DFT results

With Stillinger-Weber (force field), we obtain for Cd3ZnS3Te (Pm, #6) (-0.5% equibiaxial strain in (010)) (remark: without LO-TO splitting) a highest phonon wavenumber at q = 0 (without LO–TO splitting) of 430 cm⁻¹.
Calculations on Tl2HgSiSe4 (I-42m, #121) ([110], [001] shear strain component = +3.6%) with hybrid DFT (HSE06) (remark: without LO-TO splitting) yield a highest phonon wavenumber at q = 0 (without LO–TO splitting) of 409 cm⁻¹.